Computed values

* bare Cu(111) surface, C atom (bonded to 3 H and N; one of 8 alike) of intact adsorbed Zr(NMe2)4, coverage 0.67 per nm²: r2SCAN on r2SCAN+rVV10 geometries C Bader charge (ground state) 0.34 e, Bader charge on C in the core-hole state, including the charge of the hole -0.78 e, adsorbate Bader electron gain in the core-hole state (overstates charge transfer) 0.44, max–min spread in initial-state C 1s chemical shifts among like atoms 0.39 eV
* clean (1̄11)-oriented monoclinic ZrO₂ surface, C atom (in C2F3O2; bonded to 2 O and C) of reacted CF3COOH (split into C2F3O2 (on Zr) and H (on O)), coverage 0.75 per nm²: r2SCAN on r2SCAN+rVV10 geometries (remark: other products may be lower; less sure, as electrons probably drifted into a level that the hole pulls down) Bader charge on C in the core-hole state, including the charge of the hole 0.58 e, adsorbate Bader electron gain in the core-hole state (overstates charge transfer) 0.33
* clean Si(100)-p(2×2) with buckled dimers, C atom (in C12H29N3Ta; bonded to 2 H, N and C; one of 4 alike) of reacted Ta(NtBu)(NEt2)3 (split into C12H29N3Ta (on Si) and C4H10N (on Si)), coverage 0.42 per nm²: r2SCAN on r2SCAN+rVV10 geometries (remark: other products may be lower) C Bader charge (ground state) 0.36 e, Bader charge on C in the core-hole state, including the charge of the hole -0.76 e, adsorbate Bader electron gain in the core-hole state (overstates charge transfer) 0.32, max–min spread in initial-state C 1s chemical shifts among like atoms 0.36 eV
* β-Si₃N₄ (0001) with surface densities of 6.0 nm⁻² for NH₂ and 6.0 nm⁻² for NH, C atom (in C5CrO5; bonded to O and Cr; one of 5 alike) of the adsorbed product of the step Cr(CO)6 → Cr(CO)5* + CO, coverage 0.67 per nm²: r2SCAN on r2SCAN+rVV10 geometries (remark: the product may have lower forms) C Bader charge (ground state) 0.89 e, max–min spread in initial-state C 1s chemical shifts among like atoms 0.44 eV
* amorphous HfO₂ with 6.7 F atoms/nm², C atom (bonded to 3 H and C; one of 2 alike) of intact adsorbed ZnEt2, coverage 0.84 per nm²: r2SCAN on r2SCAN+rVV10 geometries (remark: one small patch, and a learned potential made the glass; the surface is metastable, as it has a lower form; a bond of the surface opens) C Bader charge (ground state) 0.03 e, Bader charge on C in the core-hole state, including the charge of the hole -1.05 e, adsorbate Bader electron gain in the core-hole state (overstates charge transfer) 0.13, max–min spread in initial-state C 1s chemical shifts among like atoms 0.28 eV
* chlorinated α-Al₂O₃(0001) slab with a terminal Cl density of 5.1 nm⁻² and a bridging OH density of 5.1 nm⁻², C atom (in C9H24HfN3; bonded to 3 H and C; one of 3 alike) of the adsorbed product of the step O-H* + Hf(NEtMe)4 → O-Hf(NEtMe)3* + HNEtMe, coverage 0.73 per nm²: r2SCAN on r2SCAN+rVV10 geometries (remark: the product may have lower forms) C Bader charge (ground state) 0.13 e, Bader charge on C in the core-hole state, including the charge of the hole -1.09 e, adsorbate Bader electron gain in the core-hole state (overstates charge transfer) 0.12, max–min spread in initial-state C 1s chemical shifts among like atoms 0.09 eV
* p(2×2)-O/Ir(111) (0.25 ML, fcc hollow), C atom (bonded to H and C, and to O of the surface) of intact adsorbed C2H2, coverage 0.98 per nm²: r2SCAN on r2SCAN+rVV10 geometries (remark: a bond of the surface opens) C Bader charge (ground state) 0.78 e, Bader charge on C in the core-hole state, including the charge of the hole -0.39 e, adsorbate Bader electron gain in the core-hole state (overstates charge transfer) 1.37